When LiSrP [No. 194] is calculated with the study of doping limits (r2SCAN+rVV10, against HSE06's band edges), the n-type doping limit below the conduction-band bottom is 0.02 eV, the p-type doping limit above the valence-band top is -0.47 eV and the lower doping limit is -0.47 eV. We ran the study of doping limits (r2SCAN+rVV10, against HSE06's band edges) on CaLa<sub>2</sub>Se<sub>4</sub> [No. 122] and found that its n-type doping limit below the conduction-band bottom is -0.07 eV, its p-type doping limit above the valence-band top is 1.29 eV and its higher doping limit is 1.29 eV. We ran the study of doping limits (r2SCAN+rVV10, against HSE06's band edges) on C<sub>12</sub>N<sub>2</sub>F<sub>10</sub> [No. 15] and found that its n-type doping limit below the conduction-band bottom is 0.17 eV and its p-type doping limit above the valence-band top is 0.49 eV. When sulvanite-type Cu<sub>3</sub>VTe<sub>4</sub> [No. 215] is calculated with the study of doping limits (r2SCAN, against HSE06's band edges), the n-type doping limit below the conduction-band bottom is -0.15 eV, the p-type doping limit above the valence-band top is -0.31 eV and the lower doping limit is -0.31 eV.